DFT results

Cr₅Rh₆Si (space group Immm) by r²SCAN -> field gradient Vzz (Si) 0.96 ×10²¹ V/m², field gradient's asymmetry (Si) 0.02
Sc₃In₃TiSe₈ (space group R3̄m) by r2SCAN+rVV10 -> colour CIELAB (L*) 64, colour CIELAB (a*) 0.00, colour CIELAB (b*) -4, colour CIELAB (C*) 4